DFT results

## CdSe (cadmium selenide) (space group P6_3mc, hexagonal), N on Se's site at the I2 stacking fault on (0001), charge state -1
PBEsol on rescaled r2SCAN geometries (VASP) results
remark: not checked against measurements; uncertain by about 0.01 eV from the potential step across the fault
dopant segregation energy at the site closest to the fault plane, taken from the side of the polar fault with the lower dopant energy, negative values meaning segregation is favored: 0.025 eV
dopant segregation energy at the most favorable site near the fault, taken from the side of the polar fault with the lower dopant energy, negative values meaning segregation is favored: 0.009 eV

## C (carbon) (space group Fd-3m, cubic), Sb on C's site at the intrinsic stacking fault on (111), 0 charge state, its own carrier present, heavy-doping regime
r2SCAN (VASP) results
remark: not checked against measurements
segregation energy at the site closest to the fault plane (negative = bound): -0.615 eV

## Al3Sc (scandium trialuminide) (space group Pm-3m, cubic), Cu on Al's site at the coherent twin boundary on (111), mirror twin
r2SCAN (VASP) results
remark: not checked against measurements
segregation energy at the site closest to the fault plane (negative = bound): -0.117 eV

## Nb (niobium) (space group Im-3m, cubic), Fe on Nb's site at the top of the slip by 1/2[1-11] on (110)
PBEsol on r2SCAN geometries results
remark: not checked against measurements; this method finds another magnetic state
segregation energy at the site closest to the fault plane (negative = bound): 0.095 eV

## Hf (hafnium) (space group P6_3/mmc, hexagonal), interstitial H at the I2 stacking fault on (0001)
RPBE on r2SCAN geometries results
remark: not checked against measurements
E_seg at the most favorable fault site, negative for attraction to the fault: -0.307 eV

## substitutional Ag at a top-layer Al site of the Al-terminated NiAl(100) surface
RPBE on rescaled rev-vdW-DF2 geometries results
remark: the same calculation in rev-vdW-DF2 missed its lab check on pure metals
segregation energy ΔE_seg referenced to a like site 5.7 Å beneath the surface (negative values favour this site): -1.75 eV

## ZnS (zinc sulfide) (space group F-43m, cubic), interstitial Na at the intrinsic stacking fault on (111), charge state +1
HSE06 on r2SCAN geometries results
remark: not checked against measurements
minimum segregation energy over sites in the planar fault, for the side of the polar fault on which the defect has the lower energy, negative if bound to the fault: -0.418 eV

## one zirconium atom substituting for nickel in the uppermost plane of the nickel-terminated (100) face of delta-Ni2Si, crystal axes b, a, c in order of increasing length
RPBE on rescaled rev-vdW-DF2 geometries results
remark: the same calculation in rev-vdW-DF2 missed its lab check on pure metals
segregation energy ΔE_seg referenced to a like site 4.4 Å beneath the surface (negative values favour this site): -0.56 eV

## Pt (platinum) (space group Fm-3m, cubic), S on Pt's site at the intrinsic stacking fault on (111)
r2SCAN results
remark: not checked against measurements; a lower structure may be missing
segregation energy at the site closest to the fault plane (negative = bound): -0.290 eV

## C in place of one Ti atom in the top plane of the Ti(0001) surface, C relaxes off the site
BEEF-vdW on rescaled rev-vdW-DF2 geometries results
remark: the same calculation in rev-vdW-DF2 missed its lab check on pure metals; magnetic, but relaxed without spin; reference state: metastable, as a structure with a displaced host atom lies over 1 eV lower
segregation energy ΔE_seg referenced to a like site 4.5 Å beneath the surface (negative values favour this site): -1.59 eV

## Au (gold) (space group Fm-3m, cubic), Te on Au's site at the coherent twin boundary on (111)
RPBE on rescaled r2SCAN geometries (VASP) results
remark: not checked against measurements
segregation energy at the site closest to the fault plane (negative = bound): -0.052 eV

## Os (osmium) (space group P6_3/mmc, hexagonal), Ca on Os's site at the I2 stacking fault on (0001)
r2SCAN results
remark: not checked against measurements; the reference site may not be converged
segregation energy at the site closest to the fault plane (negative = bound): -1.217 eV

## Ir in place of one Rh atom 0.2 Å below the Al/Rh-terminated RhAl(110) surface
BEEF-vdW on rescaled rev-vdW-DF2 geometries results
remark: the same calculation in rev-vdW-DF2 missed its lab check on pure metals; reference state: run without spin, though it may be magnetic
segregation energy ΔE_seg referenced to a like site 4.3 Å beneath the surface (negative values favour this site): 0.00 eV

## Ag (space group Fm-3m), Cu on Ag's site at the coherent twin boundary on (111)
RPBE on rescaled r2SCAN geometries (VASP) results
remark: not checked against measurements
segregation energy at the site closest to the fault plane (negative = bound): 0.002 eV

## SiC (space group P63mc), interstitial He at the triple Shockley stacking fault (5,3) on (0001), 4H polytype, Zhdanov numbers counted towards the Si face, charge 0
HSE06 on r2SCAN geometries (VASP) results
remark: not checked against measurements
segregation energy at the lowest site near the fault centre, negative if bound: -0.003 eV

## BP (space group F-43m), Sb on B's site at the coherent twin boundary on (111), a rotation twin, charge 0
PBEsol on rescaled r2SCAN geometries (VASP) results
remark: not checked against measurements; a lower structure may be missing
segregation energy at the site closest to the fault plane (negative = bound): 0.112 eV
ΔE_seg (most favorable site near the fault, negative = segregation favored): -0.094 eV